| Crystal | Case | Theory | Remark | Interatomic distance from the attacked Si center to the leaving-group H [Å] | Si(attacked)–N(molecule) distance [Å] | d(N_molecule–H_transferred) [Å] | H···H separation (leaving atom to transferred atom) [Å] |
|---|---|---|---|---|---|---|---|
| Si-rich hydrogenated amorphous silicon nitride (a-SiN:H, 13 at.% H, Si52N56H16 supercell) | reaction Si-H + NH3 → Si-NH2 + H2 of one molecule with one Si-H bond, at one 1.48 Å bond picked for a low transition state, with the attacked Si bonded to 1 H and 3 N, and the leaving H to 1 Si, with the molecule beside it, before it reacts | r²SCAN+rVV10 | the glass is a bond-switching model; other bonds change too | 1.48 | 3.15 | 1.02 | 1.79 |